| Crystal | Space group | System | Method | Remark | ΔEf [eV] |
|---|---|---|---|---|---|
| hexagonal Ba3In3Ga2 | P63/mmc | N_{i}× defect, relative to the pure elements, supercell of 32 atoms | DFT-PBEsol | - | -0.24 |
| tetragonal Sc2ZrGa9 | P4/mmm | Zr_{Sc}× defect, relative to the pure elements, supercell of 24 atoms | DFT-HSE06 | doubtful: it includes the strain energy of another functional's geometry | 0.04 |
| HfSn3S7Se | R3m | neutral Sn interstitial, 24-atom cell, from the pure elements | r2SCAN+D3(BJ)+SOC | doubtful: it includes the strain energy of another functional's geometry | -0.09 |
| tetragonal La2MnZnN | P4/mmm | Zn_{La}× defect, relative to the pure elements, supercell of 30 atoms | DFT-HSE06 | doubtful: it includes the strain energy of another functional's geometry | 2.50 |
| orthorhombic Ti4MoSi3 | Cmmm | Si_{Mo}× defect, relative to the pure elements, supercell of 32 atoms | r2SCAN+D3(BJ) | - | 0.61 |
| ZnInF5 | C2/c | neutral He interstitial, 28-atom cell, from the pure elements | r2SCAN+D3(BJ)-ATM | doubtful: it includes the strain energy of another functional's geometry | 0.31 |
| tetragonal MgY2Sn9 | P4/mmm | O_{i}× defect, relative to the pure elements, supercell of 24 atoms | r2SCAN+D3(BJ)-ATM | - | -2.52 |
| NbMoN2 | Pmma | neutral N interstitial, 32-atom cell, from the pure elements | DFT-HSE06 | doubtful: it includes the strain energy of another functional's geometry | 2.50 |
| hexagonal MgY2N | P63/mmc | Y_{Mg}× defect, relative to the pure elements, supercell of 32 atoms | optB88-vdW | doubtful: it includes the strain energy of another functional's geometry | 0.03 |
| hexagonal Sc3Pd2NiSn3 | P-62m | Sc_{i}× defect, relative to the pure elements, supercell of 27 atoms | BEEF-vdW | doubtful: it includes the strain energy of another functional's geometry | 3.66 |
| rhombohedral Sc2Ir3Sn2 | R3m | Sc_{Sn}× defect (7-fold site), relative to the pure elements, supercell of 28 atoms | DFT (LDA) | doubtful: it includes the strain energy of another functional's geometry | -0.66 |
| trigonal BaZnS2O8 | P-3 | V_{O}× defect (4-fold site), relative to the pure elements, supercell of 36 atoms | DFT-PBEsol | - | 3.00 |
| rhombohedral K2TlSbCl6 | R3 | V_{K}× defect (site 1 of 2), relative to the pure elements, supercell of 30 atoms | DFT-PBEsol | - | 3.91 |
| tetragonal HfTa5C6 | P4/mmm | V_{Ta}× defect (site 1 of 3), relative to the pure elements, supercell of 48 atoms | DFT-PBEsol | - | 4.58 |
| monoclinic Ga3P2As | Cc | Cu_{i}× defect, relative to the pure elements, supercell of 36 atoms | WC | doubtful: it includes the strain energy of another functional's geometry | 2.02 |
| trigonal Sc3InAl2N6 | P-3m1 | V_{Al}× defect, relative to the pure elements, supercell of 48 atoms | DFT-r2SCAN | - | 8.35 |